Calculated properties

formula & space group & system & functional & remark & result & measured \\
\hline
chalcopyrite MgSnAs2 & I-42d & - & HSE06+D3 & - & volume 26 Å³ per atom & - \\
trigonal CrTiNbO$_6$ & P312 & - & r2SCAN & - & magnetic moment 0.0 μ_B/atom & - \\
triclinic NbSb$_3$O$_7$ & P$\bar{1}$ & (110) face & r2SCAN & - & ionization potential 5.6 eV & - \\
cubic TlSrSn$_2$O$_6$ & Fm$\bar{3}$m & - & r2SCAN+rVV10, from the Fermi surface & - & average plasma frequency 2.54 eV & - \\
orthorhombic RaRuO$_4$ & Pnma & - & r2SCAN & - & maximum on-site magnetic moment 0.79 Bohr magnetons; magnetization 0.00 T; energy advantage of parallel spin alignment over the best alternative arrangement -10 meV per magnetic atom & - \\
monoclinic SbAsTe$_3$ & C2/m & (40$\bar{1}$) face & r2SCAN+rVV10 & - & surface formation energy 0.3 J/m² & - \\
rhombohedral Sr$_4$HfO$_6$ & R$\bar{3}$c & - & HSE06 & - & lattice contribution to the thermal conductivity at 300 K, maximum over all directions (Boltzmann transport, HSE06) 3.38 W m-1 K-1 & - \\
zincblende GaN & F$\bar{4}$3m & temperature: 300, grain: 20 & HSE06 & - & phonon thermal conductivity along c at 300 K from Boltzmann transport calculations with the HSE06 hybrid functional 226.45 W m-1 K-1 & GaN (P63mc): thermal conductivity 2 W/(cm K), or 200 W/(m K) (single crystal, 1e+18 carriers per cm³, along c, 298 K, n-type, laser flash) \\
monoclinic KTl$_5$O$_3$ & P2/m & - & r2SCAN & - & formation energy -0.8 eV atom⁻¹ & - \\
ZnBe2O3 & I-4m2 & - & HSE06 & - & calculated lowest direct bandgap 5.06 eV; crystal density 4.39 g/cc; energy relative to competing phases 104 meV atom⁻¹ & - \\
monoclinic Ca$_2$(O$_2$)F$_2$ & P2$_1$/m & - & r2SCAN+rVV10 & - & magnetic moment 0.0 μ_B/atom & - \\
rhombohedral ReOs$_3$Si$_4$ & R3 & - & r2SCAN & - & formation energy -0.3 eV atom⁻¹ & - \\
Cs2Te3 & Cmc21 & - & a fit to the RPA's screening (on r2SCAN's bands) & - & reciprocal screening length 1.06 Å⁻¹ & - \\
orthorhombic BaS$_2$ & Cmce & - & rev-vdW-DF2 & - & magnetic moment 0.0 μ_B/atom & - \\
monoclinic Hf$_2$O$_3$Se & P2$_1$ & - & HSE06, on the structure from r2SCAN+rVV10 & - & ε$_∞$ (HSE06) 5.52 & - \\
rhombohedral AgSb$_3$ & R$\bar{3}$m & (10$\bar{1}$1) face & r2SCAN+rVV10 & perhaps lowered by a distortion & surface formation energy 0.6 J/m² & - \\